Simulation summary

DD-RSH-CAM gives the Ni_Nb defect in ζ-Nb2O5 (remark: this charge state isn't settled) a closest nickel–oxygen distance, charge state -2 of 1.95 angstrom, an off-centre displacement of the Ni atom at charge -2 of 0.17 angstrom, a closest nickel–oxygen distance, charge state -3 of 1.98 angstrom, an off-centre displacement of the Ni atom at charge -3 of 0.16 angstrom, a closest nickel–oxygen distance, charge state -5 of 1.99 angstrom and an off-centre displacement of the Ni atom at charge -5 of 0.18 angstrom.
DFT (r2SCAN) predicts that the Ni_Ti defect in tetragonal BaTiO3 (P4mm, no. 99) (remark: the perfect host is probably unstable at 0 K; this charge state isn't settled) has a closest nickel–oxygen distance, charge state +2 of 1.84 angstrom and an off-centre displacement of the Ni atom at charge +2 of 0.42 angstrom.
DD-RSH-CAM predicts that the Ni_Mg defect in orthorhombic MgZnO2 (Pmc21, no. 26) (chemically ordered alloy) (remark: this charge state isn't settled) has a closest nickel–oxygen distance, charge state 0 of 1.98 angstrom and an off-centre displacement of the Ni atom at charge 0 of 0.04 angstrom.